Q: What does r²SCAN give for SrCu3O4 (120) (space group Cmmm) (outermost layer SrCu3O4, subsurface SrCu3O4, from the bulk band edges)?
A: The electron affinity (EA) is 3.97 eV.

Q: What does r²SCAN give for FeCo3Ga2 (0001) (space group P-3m1) (outermost layer a half-occupied layer of Ga, subsurface Co and Ga)?
A: The workfunction is 4.56 eV.

Q: What does r²SCAN give for an isolated In solute atom in Sr3Ir4Ga4 (space group I-43m) (remark: it replaces Ga)?
A: The E_sol at the solubility limit is 0.44 eV and the misfit volume ΔV is 9.3 Å³ per solute atom.

Task: estimate the r²SCAN result for Sc6Ga2CO (001) (space group P4/mmm) (outermost layer ScGa, subsurface Sc2C).
Answer: workfunction 3.32 eV